PET-MAD-S 1.6+D3(BJ) (machine-learned potential) gives In3P2Sb in P-4m2 a formation enthalpy of -0.3 eV/atom.

GAM gives Pd4Zn2AgSn in P4/mmm (remark: doubtful: it relaxed to a cell whose proportions differ from the given one's by over 8%) a formation enthalpy of -0.5 eV/atom.

r²SCAN-L gives infinite-layer SrCuO2 in P4/mmm a formation enthalpy of -1.9 eV/atom.

DFT (LDA) predicts that TiSnS2Se2 in P-3m1 has a formation enthalpy of -0.8 eV/atom.

DFT-PBEsol gives CdAl4As4Te in R3m a formation enthalpy of -0.4 eV/atom.

DFT-PBEsol gives NaGaSiO4 in I-4 a formation enthalpy of -2.4 eV/atom.

DFT-HSE06 predicts that KLi2As in R3m has a formation enthalpy of -0.7 eV/atom.

DFT (LDA) gives TiRuGa in Imma (remark: doubtful: it includes the strain energy of another functional's geometry) a formation enthalpy of -0.4 eV/atom.

LAK gives TiRu4 in I4/m (remark: doubtful: it includes the strain energy of another functional's geometry) a formation enthalpy of -0.1 eV/atom.

BEEF-vdW predicts that CaAu2InS4 in I-42m has a formation enthalpy of -0.7 eV/atom.

TM predicts that Ta4CN3 in Pm has a formation enthalpy of -0.8 eV/atom.

r²SCAN+D3(BJ)-ATM gives Ag2Sb in Fm-3m a formation enthalpy of 0.1 eV/atom.

BEEF-vdW predicts that SrAg2GaZn in Imm2 has a formation enthalpy of -0.2 eV/atom.

rVV10 gives Sb4SSeTe4 in Cm a formation enthalpy of -0.2 eV/atom.

DFT-r2SCAN gives HfNb3PdIn in P1 a formation enthalpy of -0.2 eV/atom.

DFT-r2SCAN gives Al7PAs4Sb2 in R3m a formation enthalpy of -0.5 eV/atom.

BEEF-vdW predicts that Ca2CoO3 in Immm has a formation enthalpy of -2.3 eV/atom.

PET-OMAD-S (machine-learned potential) predicts that In2Al2N3As in Pmm2 has a formation enthalpy of -0.4 eV/atom.

TM predicts that Cd6MgSe3Te4 in R3m (remark: doubtful: it includes the strain energy of another functional's geometry) has a formation enthalpy of -0.5 eV/atom.

r²SCAN+SOC gives BeZnTe2 in Pmn21 a formation enthalpy of -0.5 eV/atom.

BEEF-vdW predicts that Rb2CaZnF6 in Fm-3m has a formation enthalpy of -3.2 eV/atom.

MS2 predicts that hexagonal barium fluoride (remark: doubtful: it includes the strain energy of another functional's geometry) has a formation enthalpy of -3.7 eV/atom. Experiment gives BaF2 (Fm-3m) a formation enthalpy of -286.9 kcal/mol (single crystal, 298 K).

DFT (LDA) gives HfAu2 in I4/mmm a formation enthalpy of -0.7 eV/atom.

DFT-HSE06 predicts that ZrNbMo in Imma (remark: doubtful: it includes the strain energy of another functional's geometry) has a formation enthalpy of -0.1 eV/atom.

DFT-PBEsol predicts that CeAu2Mg in Fm-3m has a formation enthalpy of -0.6 eV/atom.

MACE-MPA-0 (machine-learned potential) gives HfCoP in P-62m a formation enthalpy of -1.0 eV/atom.

DFT-HSE06 predicts that Ag2HgGeTe4 in I-42m has a formation enthalpy of -0.2 eV/atom.

DFT-r2SCAN gives Pt4Si5Ge3 in P-43m a formation enthalpy of -0.3 eV/atom.

DFT-r2SCAN gives ScZr4Zn in Cmmm a formation enthalpy of -0.1 eV/atom.

DFT-HSE06 predicts that V3Ta2TiC6 in P4mm has a formation enthalpy of -0.7 eV/atom.

r²SCAN+rVV10 predicts that La2Zn3NiAl2 in P3m1 (remark: doubtful: it includes the strain energy of another functional's geometry) has a formation enthalpy of -0.4 eV/atom.

DFT-HSE06 gives Zr3TaSi4 in Pm a formation enthalpy of -0.9 eV/atom.